First-principles data

When a vacancy of Hf next to interstitial H in monoclinic HfO2 [P21/c] (net spin 0 μB at charge +1 and 1 μB at charge 0, in a metastable form at charge +1) is calculated with DD-r2SCAN (remark: may be a broken-symmetry spin state), the ΔQ (+1/0) is 3.46 amu^½ Å and the largest atomic displacement between the +1 and 0 charge states is 0.15 Å.
When an O atom (bonded to 2 Ga and 1 Zn; 3.64 Å from the defect) at interstitial H (charge -1; as a hydroxyl; nearest metals Ga at 2.5 Å, In at 2.7 Å, In at 3.0 Å, Ga at 3.1 Å and Zn at 3.1 Å) in a-InGaZnO (In:Ga:Zn = 1:2:1) is calculated with r²SCAN (remark: such values missed their lab check; a learned potential made the glass; it may ionize in a larger cell; metals trap two of the electrons, and in HSE06 such forms are almost never as stable as charge +1), the ¹⁷O quadrupole coupling C_Q (eQV_zz/h) is 5.15 MHz and the asymmetry η_Q of the quadrupole coupling tensor is 0.37.